Simulation summary

[PET-OMat-S (machine-learned potential)] rock-salt indium(III) nitride (space group #225): Hill-averaged shear modulus G_H = 90.40 GPa, Hill-averaged Young's modulus = 225.9 GPa, energy difference ΔE with respect to the wurtzite phase = 217.6 meV per atom, Poisson's ratio (Voigt–Reuss–Hill average) = 0.249, longitudinal sound velocity v_l (polycrystalline) = 5.758 km/s, transverse wave speed c_T in a polycrystalline solid = 3.327 km/s
[r2SCAN] SbGaSe2Te (space group #8): calculated energy gap = 0.00 eV
[rSCAN] Ti8CN7 (space group Cmmm), +2% biaxial strain in the (001) plane: calculated energy gap = 0.00 eV
[PBE] GdAgS2 (space group #160): lattice parameter along the a axis = 4.422 angstrom, c lattice constant = 19.11 angstrom, density = 5.068 g/cm³, mean nearest-neighbour (NN) spacing = 2.581 angstrom, shortest Ag nearest-neighbour distance = 2.561 angstrom, maximum first-shell Ag–neighbour separation r_max = 2.822 angstrom
[PBEsol] ordered Hf0.25Zr0.25Ti0.5Si (space group #47): N(E) within ~0.2 eV of E_F = 0.506 states/eV per atom
[PBE] Ni4MnAg3 (space group I4/mmm): heat of formation = 0.22 eV per atom
[r2SCAN] VGeSi (space group #43), on the lattice of MoGeSi: N(E) within ~0.2 eV of E_F = 0.543 states/eV per atom
[PBE] manganese dioxide (space group #102): lattice parameter along the a axis = 4.438 angstrom, c lattice constant = 2.870 angstrom, density = 5.106 g/cm³, mean nearest-neighbour (NN) spacing = 1.870 angstrom [experimental value: MnO2 (rutile, P42/mnm): density = 5.026 g/cm³]